Calculations on interstitial H near the interface of SiO2 on relaxed Si0.25Ge0.75(001) (1.2 Å deep in the amorphous SiO2 measured from interface #2, number of bonds: 1 to Ge for charge +1 e, 1 to Si for charge -1 e) with HISS (remark: one site in one model; a metastable level in HSE06; its rebonding leaves an atom further out short of a bond; the same calculation in HSE06 missed its lab check) yield a transition level above valence band of Si0.25Ge0.75 (+1/0) of 0.39 eV.